First-principles data

Within DFT (r2SCAN), magnesium cadmium sulfide (MgCdS2) (Pmc21) is found to have a formation energy of -1.25 eV per atom.